First-principles data

Q: What does r2SCAN+rVV10 give for wurtzite GaN with substitutional Mg (4.17% of cations) and substitutional O (4.17% of anions) (relaxed lattice parameters and positions (zero stress), one Ga46Mg2N46O2 SQS, no configurational averaging)?
A: The CN_eff(Ga) is 4.0, the mean bond distance of Ga to its bonded neighbours is 1.943 Å, the CN_eff(Mg) is 4.0, the mean bond distance of Mg to its bonded neighbours is 2.025 Å, the CN_eff(N) is 4.0 and the mean bond distance of N to its bonded neighbours is 1.943 Å.

Q: What does HSE06-D3(BJ)//r2SCAN+rVV10 give for the reaction H2O(g) + H* → OH* + H2(g) (exchange with a surface group; the molecule's H atom bonds to the surface group's H atom, and the rest of the molecule stays on the surface) at a surface Ga atom on otherwise clean GaN(11-20) (lateral cell size 1.14 nm²) (remark: not checked against measurements)?
A: The E_ads before reaction (negative = bound) is -1.68 eV, the energy of reaction ΔE_r (reactants and products both separated) is -0.43 eV, the pre-desorption reaction energy E_rxn (vs. separated reactants) is -0.61 eV and the desorption energy of the gas-phase product is 0.18 eV.

Q: What does rev-vdW-DF2 give for the reaction NH3* → NH2* + H* on Co(0001)?
A: The transition-state N–H bond length for the bond being broken is 1.46 Å, the ν_imag of the transition state (magnitude, slab frozen) is 1121 cm^-1, the q_Bader(ads) at the TS is -0.19 e and the change in forward activation energy on including zero-point energy is -0.18 eV.

Q: What does r2SCAN+rVV10 with HSE06 band edges give for a magnesium substitutional on germanium (Mg_{Ge}) in α-GeSe (remark: a charge may not be stable; the carriers may be the host's own)?
A: The (−2/0) CTL above the VBM is 1.34 eV and the (−2/0) CTL below the CBM is 0.01 eV.

Q: What does DFT (r2SCAN) give for an In atom (bonded to 5 O; 3.73 Å from the defect) at interstitial H (charge -1; as H on metal; nearest metals Zn at 1.6 Å, In at 2.0 Å, Zn at 3.2 Å, Zn at 3.3 Å and In at 3.7 Å) in reduced-density amorphous InGaZnO4 (ρ = 5.53 g cm⁻³) (remark: such values missed their lab check, which had only other elements; a learned potential made the glass; usually not the lowest form at this charge)?
A: The QCC C_Q for In-115 is 170 MHz and the quadrupole asymmetry parameter η is 0.27.

Q: What does LAK on r2SCAN geometries give for an O atom (bonded to 1 In and 2 Ga; 3.37 Å from the defect) at interstitial H (charge +1; as a hydroxyl; nearest metals In at 2.6 Å, In at 2.8 Å, In at 2.9 Å, In at 3.0 Å and Ga at 3.1 Å) in amorphous In-Ga-Zn-O (In:Ga:Zn = 2:2:1) (remark: such values missed their lab check; a learned potential made the glass)?
A: The electric quadrupole coupling constant C_Q of the O-17 nucleus is 4.79 MHz.

Q: What does HSE06 ΔSCF on r2SCAN+rVV10 geometries give for a surface Si atom (bonded to 3 Si, and to O of the adsorbate; 0.5 Å below the adsorbate-free surface's top heavy atom) beside intact adsorbed Mo(CO)6 on bare Si(100), with buckled dimers (p(2×2)) (coverage 0.85 per nm²) (remark: its lab check passed, but had no case like this; at best metastable, as a reacted form is lower)?
A: The binding energy E_b of the silicon 2p3/2 level with respect to the vacuum level of the surface without adsorbates (calibrated to one measured line) is 104.99 eV and the Si 2p3/2 CLS relative to the substrate component is 0.69 eV.

Task: estimate the optB88-vdW//r2SCAN+rVV10 result for the reaction N-H* + Hf(MeCp)2Me(OMe) → N-Hf(MeCp)2Me* + MeOH (with that N pulled off the surface, so that the unit has no bond to the surface; Hf(MeCp)2Me(OMe) = methoxo(methyl)bis(methylcyclopentadienyl)hafnium) on AlN(0001) with a mixed 3:1 NH2:NH3 termination, one group on every top Al atom (slab cell with a surface area of 1.00 nm²) (remark: not checked against measurements; a product has no bond to the surface, and might desorb; the polar slab has an unscreened field).
Answer: reaction energy from the separated reactants to the adsorbed products 0.82 eV, reaction energy including product desorption, relative to the separated reactants 1.40 eV and desorption energy of the gaseous by-product 0.58 eV

Q: What does rev-vdW-DF2 give for the reaction Al(N(CH3)2)(CH3)2* → Al(CH3)2* + N(CH3)2* on Mo(111) (remark: this method missed its lab check; only an estimate, as no saddle converged)?
A: The forward activation barrier from the adsorbed reactant is 0.53 eV and the E_TS − E(gas-phase reactant) is -3.03 eV.

Q: What does RPBE//rev-vdW-DF2 give for CH3NCH2(ads) on NiSi2(111) with Si termination (remark: the same calculation in rev-vdW-DF2 missed its lab check)?
A: The binding energy to the surface (negative if bound) is -0.59 eV and the E_form (ref. CH4(g), NH3(g), H2(g)) is 2.73 eV.

Q: What does hybrid DFT (HSE06) give for wurtzite ZnO co-doped with Li (8.33% of cation sites) and Ga (8.33% of cation sites) (relaxed lattice parameters and positions (zero stress), one Zn40Li4Ga4O48 SQS, no configurational averaging) (remark: not checked against measurements)?
A: The electromechanical coupling coefficient k_t² is 7.0 %.

Task: estimate the DFT (r2SCAN) result for wurtzite GaN with 16.7% Y on the cation sublattice ((0001) film, -2% biaxial strain, Ga40Y8N48 SQS cell, homogeneous polarization switching via the h-BN-like structure).
Answer: half the switched polarization along c 129.5 μC cm⁻²

Q: What does r2SCAN+rVV10 give for SiMe2Cl2 adsorbed on hydroxylated anatase TiO2(001), with 4.7 terminal OH per nm² (molecular adsorption, coverage 0.78 nm⁻²) (remark: the real surface's reconstruction is left out)?
A: The shortest interfacial Cl-Ti bond, adsorbate Cl to substrate Ti is 2.48 Å, the shortest interfacial Si-O bond, adsorbate Si to substrate O is 1.68 Å, the closest H···Cl hydrogen-bonding contact, surface O-H as donor is 2.25 Å, the largest change in d(Si–Cl) from the free to the adsorbed molecule is 0.306 Å and the largest change in d(Si–C) from the free to the adsorbed molecule is 0.013 Å.

Q: What does r2SCAN+rVV10 give for Re single atom on pristine 1T-phase PtSe2 monolayer, free-standing (remark: this method missed its lab check; may not be converged; a second code binds it more weakly)?
A: The saddle-point energy for passing through, measured from the free-atom limit is -3.31 eV.

Task: estimate the rev-vdW-DF2 result for Al in place of one Si atom in the top plane of the Si-terminated hexagonal MoSi2(10-11) surface.
Answer: signed vertical distance of Al above the clean slab's top atoms 0.16 Å, off-centre displacement of the aluminum atom 0.19 Å, Al–Si nearest-neighbour distance 2.58 Å, Al–Mo nearest-neighbour distance 2.75 Å, net charge on aluminum (Bader partitioning) 0.87 e and largest shift in a host atom's position 0.14 Å

Task: estimate the DFT (PBEsol) result for the solute Ag on the (0001) surface of Ru (P63/mmc) (unreconstructed, with the A step (close-packed, with a square microfacet), on the vicinal (01-19) surface with terraces 10.5 Å wide on average, between A and B steps in turn, one Ag per 8.1 Å of step, with Ag in place of a top-layer Ru atom in the terrace's middle) (remark: converged only to about 0.04 eV).
Answer: work-function shift Δφ with respect to the clean surface 0.00 eV

Task: estimate the rev-vdW-DF2 result for the (210) facet of RuAl intermetallic (Pm-3m) (outer planes as cut: Ru/Al/Ru/Al at depths of 0.0/0.7/1.3/2.0 Å) (remark: not checked against measurements).
Answer: γ_surf (at mid-range chemical potentials) 3.2 J/m^2, γ_surf (Al-poor limit) 3.1 J/m^2 and γ_surf (Al-rich limit) 3.3 J/m^2

Task: estimate the r2SCAN+rVV10 result for tricarbonyl(trimethylenemethane)ruthenium adsorbed on a full inhibitor layer of acetylacetone (enol) (bound by Hacac → C5H7O2* + ½ H2; 3.4 per nm²) on pristine (100) surface of TiN (slab cell with a surface area of 1.78 nm²) (remark: not checked against measurements; its electronic state is in doubt).
Answer: molecular ΔE_ads (negative for binding) -0.46 eV

Q: What does PBE0-D3(BJ)//ωB97X-D3(BJ) give for the reaction SeBr4(g) + e⁻ → SeBr3(g) + Br⁻(g) (remark: not checked against measurements)?
A: The thermochemical reaction threshold ΔE(0 K) is -2.00 eV.

Q: What does hybrid DFT (HSE06) give for an oxygen–oxygen defect pair (O_{i}–O_{i}) in HfZrO4 (hafnium zirconium oxide) (Pc) (polar orthorhombic phase, Hf and Zr in alternate (001) planes, charge -1, spin 1/2, about C1 symmetry, nucleus: O with 1 O at 2.01 Å, 2 Hf at 2.06 to 2.46 Å and 1 Zr at 2.10 Å, part of the defect and with the most spin) (remark: this charge is never the stable one)?
A: The principal component of A(¹⁷O) with the smallest absolute value is 27.4 MHz, the ¹⁷O HFC principal value A_ii (second largest in magnitude) is 28.8 MHz, the ¹⁷O HFC principal value A_ii (greatest in magnitude) is -244 MHz and the core contribution to the ¹⁷O Fermi contact term is 78.4 MHz.

Task: estimate the LAK + Landauer transport result for substitutional S on the Al site at the Σ5(310)[001] symmetric tilt grain boundary of CsCl-type NiAl (GB solute coverage = 1.29 atoms nm⁻²) (remark: the same calculation in r2SCAN missed its lab check on pure metals' clean boundaries; may not be converged).
Answer: excess specific resistance relative to the clean boundary 0.263 fΩ m², area-normalized resistance 0.857 fΩ m², mean electron reflection probability 46.1 % and G/A (Landauer) 0.5377 ×10¹⁵ S/m²

Q: What does transition-state theory on rev-vdW-DF2//r2SCAN+rVV10 give for MoO2Cl2 adsorbed on a full inhibitor layer of acetylacetone (enol) (bound by Hacac → C5H7O2* + H*; 2.6 per nm²) on bare C54-TiSi2(001) slab (slab cell with a surface area of 1.57 nm²) (remark: not checked against measurements; the adsorbed precursor is ionized, so this holds only at about one per cell; the slab has a lower form; with estimated vibrations)?
A: The Arrhenius parameter E_a of molecular desorption at 400 °C is 0.73 eV, the log10(k_des/s⁻¹) for molecular desorption at 250 °C is 9.3, the log10(k_des/s⁻¹) for molecular desorption at 400 °C is 10.9 and the log10(k_des/s⁻¹) for molecular desorption at 550 °C is 11.9.

Task: estimate the LAK on r2SCAN geometries result for an In atom (bonded to 5 O; 3.67 Å from the defect) at an O vacancy (charge +2; the missing O was bonded to 4 In; nearest metals In at 2.2 Å, In at 2.5 Å, In at 2.9 Å, In at 3.0 Å and In at 3.6 Å) in amorphous In2O3 (a-In2O3) (remark: such values missed their lab check, which had only other elements; a learned potential made the glass).
Answer: QCC C_Q for In-115 -136 MHz

Task: estimate the CCSD(T)//PBE0-D3(BJ) result for the gas-phase reaction SbH2(NEt2) → SbH3 + EtN=CHMe (remark: not checked against measurements).
Answer: reaction enthalpy ΔH_r at T = 298 K 49.8 kJ mol⁻¹

Task: estimate the hybrid DFT (HSE06) result for interstitial oxygen (O_{i}) in 4H-SiC (4H polytype, charge +1, spin 1/2, about Cs symmetry, nucleus: C with 4 Si at 1.86 to 1.93 Å, 3.07 Å from the atom with the most spin, mean of 2 alike).
Answer: carbon-13 contact hyperfine coupling 7.15 MHz, ¹³C anisotropic hyperfine parameter b (A∥ = a + 2b) 1.83 MHz, spin-up minus spin-down electron count in the atom's Voronoi cell 0.015 electrons, local s-channel spin population (PAW-sphere projection) 0.001 electrons and spin-up minus spin-down p occupation in the atom's PAW sphere 0.007 electrons

Q: What does HSE06 + Boltzmann transport with a constant mean free path give for MnP-type IrSi (Pnma) (r2SCAN-relaxed structure, b < a < c) (remark: the same calculation in r2SCAN missed its lab check; the lattice has imaginary phonons at 295 K in one or more functionals; so anisotropic that a polycrystal's value can lie far from the mean)?
A: The low-field ordinary Hall constant at 295 K for a field applied along the a direction (positive if hole-like) is 5.67 ×10⁻¹⁰ m³/C, the weak-field ordinary Hall coefficient at 295 K with the magnetic field along the b axis is 6.58 ×10⁻¹⁰ m³/C, the normal Hall coefficient at 295 K in a weak magnetic field parallel to c (negative for n-type conduction) is 3.75 ×10⁻¹⁰ m³/C and the orientationally averaged weak-field ordinary Hall coefficient at 295 K is 5.33 ×10⁻¹⁰ m³/C.

Task: estimate the r2SCAN ΔSCF on r2SCAN+rVV10 geometries result for an O atom (bonded to H and C, and to Hf of the surface; donating an H bond to O) of intact adsorbed CF3COOH on hydroxylated monoclinic HfO2(-111), with 2.3 terminal OH and 2.3 bridging OH per nm² (coverage 0.76 per nm²) (remark: not checked against measurements; at best metastable, as a reacted form is lower; a bond of the surface opens).
Answer: O 1s core-level shift with respect to the O atom bound to H and C in gaseous CF3COOH -3.73 eV, initial-state part of the O 1s shift (relative to O bonded to H and C in gaseous CF3COOH) -1.56 eV and final-state (screening) part of the O 1s shift (relative to O bonded to H and C in gaseous CF3COOH) -2.17 eV

Task: estimate the DFT (LDA) result for Sn-doped monoclinic HfO2 (P21/c) with 6.25% of cation sites substituted (relaxed lattice parameters and positions (zero stress), one Hf30Sn2O64 SQS, no configurational averaging) (remark: not checked against measurements).
Answer: total energy relative to the ferroelectric orthorhombic phase (Pca21) -44.3 meV per formula unit

Q: What does transition-state theory on r2SCAN+rVV10 give for the reaction O-H* + O-AlCl2* → (O)2AlCl* + HCl (later ligand exchange; following O-H* + AlCl3 → O-AlCl2* + HCl; the grafted Al is bonded to one O and one OH of the surface) on amorphous SiO2 with 4.1 OH per nm² (1.45 nm² cell) (remark: this method missed its lab check on barriers; one patch of a glass that a learned potential made; the products lie above the transition state)?
A: The log10 k (k in s⁻¹) at 100 °C is -3.9, the log10 k (k in s⁻¹) at 200 °C is -0.3, the log10 k (k in s⁻¹) at 300 °C is 2.1 and the log10 k (k in s⁻¹) at 400 °C is 3.8.

Task: estimate the B2GP-PLYP-D3(BJ)//ωB97X-D3(BJ) result for the gas-phase dissociation MoO2Cl2(OMe2) → MoO2Cl(OMe2) + Cl (remark: not checked against measurements).
Answer: bond dissociation energy at 0 K 3.73 eV

Q: What does HSE06 on r2SCAN geometries give for an O atom (bonded to 4 Zn; 3.07 Å from the defect) at interstitial H (charge +1; as a hydroxyl; nearest metals Zn at 2.4 Å, Zn at 2.4 Å, In at 2.6 Å, Zn at 2.8 Å and Zn at 2.9 Å) in amorphous In-Ga-Zn oxide (In:Ga:Zn = 3:1:1) (remark: such values missed their lab check; a learned potential made the glass)?
A: The electric quadrupole coupling constant C_Q of the O-17 nucleus is -0.37 MHz.

Task: estimate the HSE06 (relaxed in HSE06) result for N on O's site in amorphous In-Zn oxide (In:Zn = 1:2) (at an O site originally bonded to In at 2.11 Å, In at 2.13 Å, In at 2.26 Å, In at 2.32 Å) (remark: a learned potential made the glass; not checked against measurements, and a related check on crystals missed; the RPA puts such levels lower in energy; one site in one model; includes a lasting rearrangement of the glass).
Answer: (−1/+1) CTL below the CBM 0.62 eV